Calculated properties

r2SCAN meta-GGA predicts that a Zn atom (bonded to 4 O; 3.69 Å from the defect) at an O vacancy (charge 0; the missing O was bonded to 2 Ga and 1 Zn; nearest metals Ga at 1.6 Å, Ga at 1.6 Å, Zn at 2.4 Å, Zn at 3.2 Å and Zn at 3.6 Å) in non-crystalline In–Ga–Zn oxide with [In]:[Ga]:[Zn] = 1:1:2 (remark: such values missed their lab check; a learned potential made the glass; the sign means little, as η is near 1) has a C_Q(⁶⁷Zn) of -23.6 MHz and an asymmetry parameter of the nuclear quadrupole interaction of 0.95.
r2SCAN meta-GGA predicts that a Zn atom (bonded to 4 O; 2.48 Å from the defect) at interstitial H (charge -1; as a hydroxyl; nearest metals Zn at 2.4 Å, Zn at 2.5 Å, In at 2.5 Å, Zn at 2.5 Å and In at 2.9 Å) in non-crystalline In–Ga–Zn oxide with [In]:[Ga]:[Zn] = 5:1:6 (remark: such values missed their lab check; a learned potential made the glass; metals trap two of the electrons, and in HSE06 such forms are almost never as stable as charge +1; includes a lasting rearrangement of the glass) has a C_Q(⁶⁷Zn) of -16.7 MHz and an asymmetry parameter of the nuclear quadrupole interaction of 0.89.